At the hybrid DFT (HSE06) level, a neutral N vacancy in TiV2N (P4/nmm) (32-atom cell, from the pure elements) (remark: doubtful: it includes the strain energy of another functional's geometry) shows an E_f of 3.94 eV.
At the DFT (r2SCAN) level, a neutral Na-on-In antisite in NaInGe2O6 (C2/c) (40-atom cell, from the pure elements) shows an E_f of 4.93 eV.
According to DFT (PBEsol), a neutral Bi_{Sn} center in Hf4SnC2Bi (P-6m2, no. 187) (32-atom supercell, referenced to the pure elements) has an E_f of 0.68 eV.
According to hybrid DFT (HSE06), a neutral Mg_{Zn} center (site 2 of 3) in MgHgZn3Te5 (Cm, no. 8) (30-atom supercell, referenced to the pure elements) (remark: doubtful: it includes the strain energy of another functional's geometry) has an E_f of -0.83 eV.
According to r²SCAN+SOC, a neutral V_{Sn} center (site 2 of 2) in La8Sn5Te (I-4, no. 82) (28-atom supercell, referenced to the pure elements) (remark: doubtful: it includes the strain energy of another functional's geometry) has an E_f of 3.34 eV.
According to r²SCAN+rVV10, a neutral Y vacancy in Y2Sc4Ge3O2 (I4/mmm) (33-atom cell, from the pure elements) has an E_f of 3.48 eV.
According to DFT (LDA), a neutral V_{Mo} center in MoCoGe4 (Pmc2_1, no. 26) (24-atom supercell, referenced to the pure elements) (remark: doubtful: it includes the strain energy of another functional's geometry) has an E_f of 1.69 eV.
At the DFT (LDA) level, a neutral V_{Si} center (site 1 of 2) in Ge3Si2 (I-4m2, no. 119) (Ge-rich case, periodic cell with 30 atoms) (remark: doubtful: it includes the strain energy of another functional's geometry) shows an E_f of 2.77 eV.
According to MACE-MPA-0 (machine-learned potential), a neutral O interstitial in Ba2TiRuO6 (P4/mmm) (30-atom cell, from the pure elements) has an E_f of 1.56 eV.
At the DFT (r2SCAN) level, a neutral Vac_{Nb} center (site 4 of 5) in Nb14VPt (P4/mmm, no. 123) (32-atom supercell, referenced to the pure elements) shows an E_f of 3.21 eV.
At the MACE-MPA-0 (machine-learned potential) level, a neutral Zr vacancy (6-fold site) in Zr3Ge2 (P4/mbm) (30-atom cell, Zr-rich) shows an E_f of 3.42 eV.
At the DFT (PBEsol) level, a neutral B_{i} center in SrZn2In (R3m, no. 160) (32-atom supercell, referenced to the pure elements) shows an E_f of 1.68 eV.